We ran PBEsol on SrPd₂Ga (No. 194) and found that its density of states within about 0.4 eV of the Fermi level is 0.457 states/eV per atom. We ran HSE06 on a Pd-for-Co substitution in MgY₂CoC (No. 123) (dopant: Pd, 25%) and found that its density of states within about 0.4 eV of the Fermi level is 0.464 states/eV per atom.